First-principles data

| Compound | Space group | Theory | Remark | Result |
|---|---|---|---|---|
| β-divanadium hydride | C2/m, no. 12 | optB88-vdW//rev-vdW-DF2 | not checked against measurements | harmonic enthalpy of formation at 298 K (from solid V and H2 gas at 1 bar) -0.134 eV/atom |
| zirconium(II) bromide | R-3, no. 148 | RPBE//rev-vdW-DF2 | not checked against measurements; has imaginary modes; open d shells are described poorly without a U | harmonic enthalpy of formation at 298 K (from solid Zr and Br2 gas at 1 bar) -1.184 eV/atom |
| ruthenium diboride | Pmmn, no. 59 | optB88-vdW//rev-vdW-DF2 | not checked against measurements; has imaginary modes | harmonic enthalpy of formation at 298 K -0.258 eV/atom |
| wurtzite zinc monoxide | P63mc, no. 186 | RPBE//rev-vdW-DF2 | not checked against measurements; has imaginary modes | harmonic enthalpy of formation at 298 K (from solid Zn and O2 gas at 1 bar) -1.291 eV/atom |
| TaP | I41md | rev-vdW-DF2 | not checked against measurements | harmonic enthalpy of formation at 298 K (from solid Ta and black phosphorus) -0.963 eV/atom |
| dihafnium silicide | I4/mcm, no. 140 | r2SCAN+rVV10//rev-vdW-DF2 | - | harmonic enthalpy of formation at 298 K -0.810 eV/atom |
| MoAl5 intermetallic | P6322, no. 182 | rev-vdW-DF2 | - | harmonic enthalpy of formation at 298 K -0.228 eV/atom |
| Ru5Si3 | Pbam | RPBE//rev-vdW-DF2 | - | harmonic enthalpy of formation at 298 K -0.427 eV/atom |
| diruthenium phosphide | Pnma, no. 62 | optB88-vdW//rev-vdW-DF2 | not checked against measurements; has imaginary modes | harmonic enthalpy of formation at 298 K (from solid Ru and black phosphorus) -0.332 eV/atom |
| zirconium(III) iodide | P63/mcm, no. 193 | rev-vdW-DF2 | not checked against measurements; has imaginary modes | harmonic enthalpy of formation at 298 K (from solid Zr and I2 gas at 1 bar) -1.252 eV/atom |
| MoBr2 | Cmce | optB88-vdW//rev-vdW-DF2 | not checked against measurements | harmonic enthalpy of formation at 298 K (from solid Mo and Br2 gas at 1 bar) -0.914 eV/atom |
| zinc-blende copper monobromide | - | rev-vdW-DF2 | not checked against measurements | harmonic enthalpy of formation at 298 K (from solid Cu and Br2 gas at 1 bar) -0.382 eV/atom |
| MgNi2-type TaZn2 | - | r2SCAN+rVV10//rev-vdW-DF2 | not checked against measurements | harmonic enthalpy of formation at 298 K -0.170 eV/atom |
| hafnium silicide Hf3Si2 | P4/mbm, no. 127 | r2SCAN+rVV10//rev-vdW-DF2 | - | harmonic enthalpy of formation at 298 K -0.866 eV/atom |
| AlB2-type zirconium boride | - | RPBE//rev-vdW-DF2 | not checked against measurements | harmonic enthalpy of formation at 298 K -1.007 eV/atom |
| HfP2 | Pnma | r2SCAN+rVV10//rev-vdW-DF2 | not checked against measurements | harmonic enthalpy of formation at 298 K (from solid Hf and black phosphorus) -1.045 eV/atom |
| niobium chloride Nb3Cl7 | Cmce, no. 64 | r2SCAN+rVV10//rev-vdW-DF2 | not checked against measurements | harmonic enthalpy of formation at 298 K (from solid Nb and Cl2 gas at 1 bar) -1.588 eV/atom |
| rhodium silicide Rh2Si | Pnma, no. 62 | r2SCAN+rVV10//rev-vdW-DF2 | - | harmonic enthalpy of formation at 298 K -0.754 eV/atom |
| skutterudite iridium triphosphide | - | optB88-vdW//rev-vdW-DF2 | not checked against measurements | harmonic enthalpy of formation at 298 K (from solid Ir and black phosphorus) -0.632 eV/atom |
| Pd8Al21 | I41/a | rev-vdW-DF2 | counts from a falsely ferromagnetic state of an element | harmonic enthalpy of formation at 298 K -0.553 eV/atom |
| hafnium(III) iodide | P63/mcm, no. 193 | r2SCAN+rVV10//rev-vdW-DF2 | not checked against measurements; has imaginary modes | harmonic enthalpy of formation at 298 K (from solid Hf and I2 gas at 1 bar) -1.288 eV/atom |
| Magnéli phase tetravanadium heptoxide | - | rev-vdW-DF2 | not checked against measurements; open d shells are described poorly without a U | harmonic enthalpy of formation at 298 K (from solid V and O2 gas at 1 bar) -2.493 eV/atom |
| RuO4 | P-43n | RPBE//rev-vdW-DF2 | not checked against measurements | harmonic enthalpy of formation at 298 K (from solid Ru and O2 gas at 1 bar) -0.620 eV/atom |
| Zr3Al2 intermetallic | P42/mnm, no. 136 | optB88-vdW//rev-vdW-DF2 | - | harmonic enthalpy of formation at 298 K -0.399 eV/atom |
| ruthenium monocarbide | P-6m2, no. 187 | rev-vdW-DF2 | not checked against measurements; has imaginary modes | harmonic enthalpy of formation at 298 K 0.546 eV/atom |
| β-niobium subnitride | - | rev-vdW-DF2 | not checked against measurements | harmonic enthalpy of formation at 298 K (from solid Nb and N2 gas at 1 bar) -1.032 eV/atom |
| niobium(V) iodide | P-1, no. 2 | rev-vdW-DF2 | not checked against measurements; has imaginary modes | harmonic enthalpy of formation at 298 K (from solid Nb and I2 gas at 1 bar) -0.754 eV/atom |
| O1-cobalt(IV) oxide | P-3m1, no. 164 | r2SCAN+rVV10//rev-vdW-DF2 | not checked against measurements; has imaginary modes; open d shells are described poorly without a U | harmonic enthalpy of formation at 298 K (from solid Co and O2 gas at 1 bar) -1.051 eV/atom |
| cubic Sc2O3 | Ia-3 | RPBE//rev-vdW-DF2 | not checked against measurements | harmonic enthalpy of formation at 298 K (from solid Sc and O2 gas at 1 bar) -3.344 eV/atom |
| Ta6Zn7 intermetallic | R-3m, no. 166 | optB88-vdW//rev-vdW-DF2 | not checked against measurements | harmonic enthalpy of formation at 298 K -0.071 eV/atom |
| cobaltous iodide | C2/m, no. 12 | RPBE//rev-vdW-DF2 | not checked against measurements; open d shells are described poorly without a U | harmonic enthalpy of formation at 298 K (from solid Co and I2 gas at 1 bar) 0.029 eV/atom |
| tungsten oxide W3O8 | Pbam, no. 55 | rev-vdW-DF2 | not checked against measurements | harmonic enthalpy of formation at 298 K (from solid W and O2 gas at 1 bar) -2.228 eV/atom |